First-principles data

orthorhombic GST-124 (GeSb₂Te₄) [Pbam], neutral Sb on the Ge site, 28-atom supercell, referenced to the pure elements by optB88-vdW (remark: doubtful: it includes the strain energy of another functional's geometry) => ΔE_f 0.40 eV
RbCdGeAs2 [P-1], neutral Xe interstitial, 40-atom cell, from the pure elements by PET-OMat-S+D3(BJ) (machine-learned potential) => ΔE_f 2.96 eV